First-principles data

formula & space group & case & functional & remark & energy relative to the Pm order with 75% unlike pairs [meV/atom] \\
\hline
Co$_{6}$Al$_{5}$Ga$_{3}$ & Pm, No. 6 & Pm configuration, 58% heteroatomic pairs & r2SCAN+rVV10 & doubtful: it includes the strain energy of another functional's geometry & 2.506 \\